When SrRh12B6 [R-3m] is calculated with r2SCAN meta-GGA, the ΔEf is -0.4 eV per atom.
We ran r2SCAN meta-GGA on Ta4BeB3 [Amm2] and found that its ΔEf is -0.8 eV per atom.